{"formula": "CdZnSSe", "sg": "P3m1", "xc": "r²SCAN", "elastic constant C33 [GPa]": 113.3, "elastic constant C44 [GPa]": 18.11, "Poisson's ratio (Hill average)": 0.343, "longitudinal speed of sound in a polycrystal [km/s]": 4.290, "transverse speed of sound in a polycrystal [km/s]": 2.099, "elastic Debye temperature [K]": 243.5}
{"formula": "ReSnS3Se", "sg": "P3m1", "case": "+2.4% uniaxial strain along [0001], other dimensions held", "xc": "PBE+D3(BJ)", "mean distance to the nearest neighbour [Å]": 2.522, "shortest distance from Sn to its first shell of neighbours [Å]": 2.567, "longest distance from Sn to its first shell of neighbours [Å]": 2.702}